Compound  Space group  Case  Functional  Remark  Result
amorphous InGaO_x (In/Ga = 1/1)  -  O atom (bonded to 1 In and 2 Ga; 3.27 Å from the defect) at an O vacancy (charge +2; the missing O was bonded to 1 In and 2 Ga; nearest metals Ga at 2.1 Å, In at 2.3 Å, Ga at 2.4 Å, Ga at 3.0 Å and In at 3.5 Å)  LAK on r²SCAN geometries  such values missed their lab check; a learned potential made the glass  quadrupole coupling C_Q of ¹⁷O 5.62 MHz
bare Mo(110)  -  band of the in-plane vibration of H bonded to three Mo (the highest in wavenumber of 3 such; 2 modes per cell) at the reacting site after the step SiH2* → SiH* + H* (earlier: SiH4 dissociates at its bond to H, then the fragment gives H to the face), 1.1 nm² cell  r²SCAN+rVV10  such values missed their lab check in r2SCAN+rVV10; the product may have lower forms  harmonic wavenumber (intensity-weighted mean) 931 cm-1; harmonic wavenumber with D in place of H 660 cm-1
an extra Ge atom in amorphous silicon oxycarbide with 9% C and no H  -  Fermi level at mid-gap  DD-PBE0 on r²SCAN geometries  not checked against measurements; the glass is a bond-switching model; no lower charge was tried  most stable charge state 0.00 e
clean θ-TaN(0001) slab terminated in Ta  -  ordered monolayer of the phosphonic acid C10H6F17O3P (R-PO(OH)2 → RPO3H* + ½ H2, R = 1H,1H,2H,2H-perfluorodecyl), packing density 2.69 molecules/nm², 1 per supercell  r²SCAN+rVV10 on rev-vdW-DF2 geometries  not checked against measurements; the uncoated surface has a lower, rebuilt form; a packing that reacted further is lower, so the layer may not last  reaction energy per molecule (from the uncoated surface and the gas, negative if favourable) -3.92 eV
amorphous In-Zn oxide (In:Zn = 1:3)  -  O atom (of a hydroxyl; neighbours In at 2.10 Å (which has 6 O), In at 2.20 Å (5 O), In at 2.32 Å (6 O); H at 0.973 Å; 0.97 Å from the defect) at interstitial H (charge +1; as a hydroxyl; nearest metals Zn at 2.3 Å, In at 2.5 Å, In at 2.5 Å, In at 2.7 Å and In at 2.8 Å)  r²SCAN ΔSCF  a learned potential made the glass; without the cell's charged background, about 0.2 eV higher per unit of positive charge  core-level O 1s binding-energy shift (relative to its element's mean in the defect-free film) 1.84 eV
dizinc stannate  P4122  lanthanum substituting for tin  HSE06 hybrid DFT  less sure for a partly filled d or f shell; a charge may not be stable; the host's gap may be too narrow; not checked against measurements  transition level above valence band (0/-1) 0.80 eV; transition level below conduction band (0/-1) 2.51 eV
reaction SiH2Cl2* → SiHCl2* + H* on Ru/Si-terminated CsCl-type RuSi(110) with 16.5 Ru per nm² preadsorbed  -  0.97 nm² surface supercell  harmonic transition-state theory on optB88-vdW//rev-vdW-DF2  the same calculation in rev-vdW-DF2 missed its lab check on clean surfaces' barriers; the program warned about an electronic state; an adsorbed state may be short-lived; it may split as it lands; the surface itself rearranges; no saddle was found on the path; further bonds break past the saddle  log10 of the forward rate constant in s⁻¹ (200 °C) 12.5; log10 of the forward rate constant in s⁻¹ (300 °C) 12.8; log10 of the forward rate constant in s⁻¹ (400 °C) 12.9
C49-TiSi2(021), Si termination, with B in a subsurface interstitial site  -  axes a < c < b, 1.2 B atoms/nm², most stable site 2.37 to 4.73 Å deep  RPBE on rescaled rev-vdW-DF2 geometries  the same calculation in rev-vdW-DF2 missed its lab check on pure metals; the real surface would probably be partly covered by its own adatoms; a host atom moved far off its site  absorption energy (B taken from gaseous BH3 minus 3/2 H2, negative if exothermic) 0.47 eV; energy relative to B on the surface 1.01 eV
MgO  Fm-3m  Ti on Mg's site next to a vacancy of O, charge +1, spin 1/2, about C2v symmetry, nucleus: O with 5 Mg at 2.11 to 2.12 Å and 1 Ti at 2.13 Å, 2.13 Å from the atom with the most spin  HSE06 hybrid DFT  the sign means little, as η is near 1  quadrupole coupling eQVzz/h of ¹⁷O 0.73 MHz; field-gradient asymmetry η 0.97
low quartz (silicon(IV) oxide)  -  sulfur substituting for oxygen paired with fluorine substituting for oxygen, spin magnetic moments of 1 and 0 μB in charge states 0 and -1, respectively, metastable in charge state 0  HISS + one-dimensional multiphonon theory with HSE06 coupling  it has rearranged away from the named sites; one charge is never the lowest (negative U); one vibration describes it poorly; such values missed their lab check badly, and real capture can be far faster  direct multiphonon capture cross-section at 300 K (electron capture at charge 0) 2.1e-14 cm²
amorphous 3:2:1 indium-gallium-zinc oxide  -  In atom (bonded to 5 O; to 6 O without the defect; 2.56 Å from the defect) at an O vacancy (charge 0; the missing O was bonded to 3 In and 1 Ga; nearest metals Ga at 1.6 Å, In at 2.0 Å, In at 2.6 Å, In at 2.6 Å and In at 3.6 Å)  r2SCAN meta-GGA  such values missed their lab check, which had only other elements; a learned potential made the glass  quadrupole coupling C_Q of ¹¹⁵In 208 MHz; field-gradient asymmetry η 0.75
gas-phase dissociation Sb(SMe)3 → Sb(SMe)2 + SMe  -  -  B2GP-PLYP-D3(BJ)//ωB97X-D3(BJ)  not checked against measurements  bond dissociation energy at 0 K 2.45 eV
amorphous 3:1:2 indium-gallium-zinc oxide  -  Zn atom (neighbours O at 2.02, 2.05, 2.06 and 2.06 Å; H at 1.74 Å; nearest metal In at 2.99 Å; 1.74 Å from the defect) at interstitial H (charge -1; as H on metal; nearest metals Zn at 1.7 Å, In at 1.8 Å, In at 2.8 Å, In at 2.8 Å and Ga at 3.4 Å)  LAK ΔSCF on r²SCAN geometries  not checked against measurements; a learned potential made the glass; usually not the lowest form at this charge; without the cell's charged background, about 0.2 eV higher per unit of positive charge  core-level Zn 2p binding-energy shift (relative to its element's mean in the defect-free film) 0.08 eV
OH-terminated α-Al2O3(0001) with terminal and bridging OH densities of 5.1 and 5.1 nm⁻², respectively  -  surface O atom (bonded to H and Al, and to Zr of the adsorbate; 0.1 Å below the adsorbate-free surface's top heavy atom) beside the adsorbed product of the step O-H* + ZrCp(NMe2)3 → O-Zr(C5H5)(NMe2)2* + HNMe2, surface coverage 0.73 nm⁻²  HSE06 ΔSCF on r²SCAN+rVV10 geometries  its lab check passed, but had no case like this; the product may have lower forms  core-level O 1s binding energy (from the vacuum level of the adsorbate-free surface, calibrated to one measured line) 538.80 eV; core-level O 1s binding-energy shift (relative to the substrate's own line) 2.31 eV
VOCl3 + CH3OH → VO(CH3O)Cl2 + HCl (gas-phase protonolysis)  -  -  ωB97X-D3(BJ)  -  V-Cl distance (reacting bond in the first reactant) 2.12 Å; V-Cl Mayer bond order (reacting bond in the first reactant) 1.12; Hirshfeld charge on the V in the first reactant 0.45 e; H-O distance (reacting bond in the second reactant) 0.96 Å; H-O Mayer bond order (reacting bond in the second reactant) 0.98
the reaction Ru(cymene)(chd)* → Ru(cyclo[CH2CHCHCHCHCH])(cymene)* + H* on Ru(0001) precovered with 5.7 CO per nm²  -  1.59 nm² cell, chd: 1,3-cyclohexadiene, cymene: p-cymene  rev-vdW-DF2  this method missed its lab check on clean surfaces' barriers; any barrier to entering the layer is left out  energy of the transition state relative to the gas-phase reactant -1.43 eV
gaseous NiHF  -  name: fluorohydridonickel  binary-encounter-Bethe (BEB) theory on Hartree-Fock orbitals with an ωB97M-V threshold  not checked against measurements; its ionization threshold is unsure  electron-impact ionization rate coefficient (Maxwellian electrons, kT = 2 eV) 4.8e-17 m³/s
initially bare rutile SnO2(110), after replacing 3.1 O per nm² by S  -  reaction O(surface) + H2S(g) → S(surface) + H2O(g), surface unit cell of 1.29 nm²  rev-vdW-DF2//r²SCAN+rVV10  not checked against measurements; sensitive to the slab's thickness  mean reaction energy (from zero up to this coverage) -0.58 eV; mean reaction energy (from 2.3 per nm² up to this coverage) -0.48 eV
zircon-type hafnium(IV) silicate  -  scandium substituting for hafnium, charge +1, spin 1, about C1 symmetry, nucleus: O with 1 Si at 1.60 Å, 1 Hf at 2.19 Å and 1 Sc at 2.29 Å, 2.73 Å from the atom with the most spin  DD-PBE0 on HSE06 geometries  a lower, rearranged state exists; the sign means little, as η is near 1  quadrupole coupling eQVzz/h of ¹⁷O 3.06 MHz
RP-phase Sr4Ti3O10 with 4 Pb_Sr per 2 f.u.  -  most stable configuration found, fully relaxed cell, P1 symmetry  HSE06 on r²SCAN+rVV10 geometries  not checked against measurements; its symmetry isn't settled  calculated band gap 3.2 eV
monoclinic hafnium(IV) oxide  -  tin substituting for hafnium paired with nitrogen substituting for oxygen, charge 0, spin 1/2, on the O site with 3 Hf at a mean 2.08 Å, about C1 symmetry, nucleus: Hf with 6 O at 2.03 to 2.23 Å and 1 N at 2.16 Å, 2.16 Å from the atom with the most spin  HSE06 hybrid DFT  this charge is never the stable one  net spin on the atom (in its Voronoi cell) -0.002 electrons; net s spin on the atom (in its PAW sphere) -0.001 electrons; net p spin on the atom (in its PAW sphere) -0.001 electrons; net d spin on the atom (in its PAW sphere) -0.005 electrons
cleavage of cyclo[C(CH3)CH2CH2CH2CH]* to cyclo[C(CH3)CH2CH2CHCH]* + H* on HfSi(210), Si termination, with axis lengths b < c < a  -  -  RPBE//rev-vdW-DF2  -  energy of the transition state relative to the gas-phase reactant 1.18 eV
TiSi2O6 in the amorphous state  -  one HCl molecule, at one cell's bottleneck, in a ring of 3 Ti, 3 Si and 6 O atoms, centred 2.05 Å from the nearest atom of the undisturbed glass, closest contact H to O 2.16 Å  r²SCAN on r²SCAN+rVV10 geometries  not checked against measurements; a learned potential made the glass; for the intact gas, which may also react with the glass  barrier to permeation (highest point of the easiest path through the glass, relative to the free gas) 1.82 eV; barrier to diffusion (highest point of the easiest path through the glass, relative to the lowest site) 2.02 eV
cleavage of the Si–O bond in Si(CH3)F2-OSiH3, a molecular model of low-k organosilicate glass, by the OH⁻ ion in water  -  1 M etchant, 3 more waters treated explicitly, associative channel  ωB97M-V/C-PCM//B3LYP-D4  this method missed its lab check  Gibbs energy of the reactant complex relative to the separated reactants (25 °C) 45.4 kJ/mol; Gibbs energy of the first transition state relative to the separated reactants (Si-O forms and H transfer, 25 °C) 40.4 kJ/mol; Gibbs energy of the intermediate relative to the separated reactants (adduct, 25 °C) -30.8 kJ/mol; Gibbs energy of the second transition state relative to the separated reactants (Si-O breaks, 25 °C) 15.5 kJ/mol; Gibbs energy of the product complex relative to the separated reactants (25 °C) -18.4 kJ/mol
initially bare ZrN(100), after adsorbing 2.4 F per nm²  -  0.84 nm² cell  r²SCAN+rVV10  -  number of broken back bonds in the cell 0
polar orthorhombic (Pca21) Hf0.5Zr0.5O2 with Y on 12.5% of the cation sites and F on 6.25% of the anion sites  -  stress-free, one quasi-random Hf14Zr14Y4O60F4 cell  r²SCAN+rVV10  not checked against measurements  lattice constant a 5.284 Å; lattice constant b 5.082 Å; lattice constant c 5.115 Å
tetragonal strontium titanium trioxide  -  fluorine substituting for oxygen paired with aluminum substituting for titanium, charge +1, spin 1/2, on the O site with 4 Sr and 2 Ti at a mean 2.49 Å, about C1 symmetry, nucleus: F with 1 Al at 2.00 Å, 1 Ti at 2.20 Å and 2 Sr at 2.64 to 2.72 Å, part of the defect, 2.64 Å from the atom with the most spin  r²SCAN on HSE06 geometries  some of the distortion may be the host's own  net spin on the atom (in its Voronoi cell) -0.003 electrons
titanium diboride  P6/mmm  chromium diffusing by the vacancy mechanism, on the Ti sublattice, in a pair with one Ti vacancy  optB86b-vdW on r²SCAN geometries  the same calculation in r2SCAN missed its lab check; may not be converged with the cell's size  activation energy of diffusion at a fixed vacancy concentration 5.22 eV
Al2O3/In0.5Ga0.5As(110) stack  -  As dangling bond (backed by two Ga and one In) with added F (charge 0; 0.9 Å into the In0.5Ga0.5As from the interface; nearest its centre are As at 0.9 Å, F at 0.9 Å and Ga at 2.6 Å) in a stack  PBEsol on HSE06 geometries  atoms' shifts narrowly missed their lab check; one small model of the interface; the alloy is an ordered stand-in  initial-state As 3d binding-energy shift caused by the defect (one atom 0.9 Å from the defect's centre) 0.82 eV; initial-state Ga 2p binding-energy shift caused by the defect (one atom 2.6 Å from the defect's centre) 0.04 eV; initial-state Ga 2p binding-energy shift caused by the defect (one atom 2.8 Å from the defect's centre) 0.08 eV; initial-state In 3d binding-energy shift caused by the defect (one atom 2.9 Å from the defect's centre) -0.04 eV; initial-state O 1s binding-energy shift caused by the defect (one atom 3.0 Å from the defect's centre) -1.34 eV; initial-state O 1s binding-energy shift caused by the defect (one atom 3.1 Å from the defect's centre) -0.21 eV
amorphous Si3N4 with areal densities of 4.3 × 10¹⁴ NH2/cm² and 4.3 × 10¹⁴ NH/cm²  -  C atom (in a molecule with no bond to the surface; bonded to H and 2 C; one of 5 alike) of intact adsorbed aniline, surface coverage 0.86 nm⁻²  r²SCAN+rVV10  one small patch, and a learned potential made the glass; the surface is metastable, as it has a lower form  bond length C-H 1.08 Å; shortest bond length C-C 1.39 Å; longest bond length C-C 1.40 Å; height above the adsorbate-free surface's top heavy atom 1.9 Å
one Br atom on a suspended h-BN monolayer with an SW defect  -  where it lands from above, the relaxed defect's two sides differing and one being called the upper  r²SCAN+rVV10  bonds of the sheet break open; new bonds form within the sheet; the atom heals the defect  height above the sheet's mid-plane 2.74 Å; Bader charge of Br -0.23 e; magnetic moment in the PAW sphere of Br 0.50 μB; shortest distance from the guest Br to the sheet's N 2.71 Å; largest displacement of an atom of the sheet 1.05 Å; net spin moment 1 μB
low-density amorphous structure of InGaZnO4 at 4.75 grams per cubic centimetre  -  O atom (bonded to 3 In and 1 Ga; 3.82 Å from the defect) at interstitial H (charge +1; as a hydroxyl; nearest metals Ga at 2.4 Å, Zn at 2.6 Å, In at 2.7 Å, Ga at 3.2 Å and Zn at 3.3 Å)  r2SCAN meta-GGA  not checked against measurements; a learned potential made the glass; includes a lasting rearrangement of the glass; without the cell's charged background, about 0.2 eV higher per unit of positive charge; with the core hole its sign may differ  initial-state O 1s binding-energy shift (relative to its element's mean in the defect-free film) -0.30 eV; initial-state O 1s binding-energy shift (relative to the same atom without the defect) 0.00 eV